Computed values

optB88-vdW//r2SCAN+rVV10 predicts that the reaction C2H5S* → C2H4 + S* + H* at a full inhibitor layer of ethanethiol (bound by EtSH + OH* → C2H5S* + H2O; 4.5 per nm²) on OH-terminated amorphous Al2O3 (7.2 OH nm⁻²) (supercell area of 1.11 nm²) (remark: r2SCAN+rVV10 missed its lab check on layers' densities and losses; one patch of a glass that a learned potential made; the slab has a lower form) has an activation barrier of 2.26 eV, a reaction energy (to the adsorbed products) of 1.87 eV, a reaction energy (to the separated products) of 2.06 eV and a desorption energy of the gaseous product of 0.19 eV.
r2SCAN+rVV10//rev-vdW-DF2 predicts that CH3NNH on Pt(111) (remark: the same calculation in rev-vdW-DF2 missed its lab check on binding energies) has a harmonic free energy of adsorption at 10 Pa (200 °C) of -0.65 eV, a harmonic free energy of adsorption at 10 Pa (300 °C) of -0.39 eV and a harmonic free energy of adsorption at 10 Pa (400 °C) of -0.13 eV.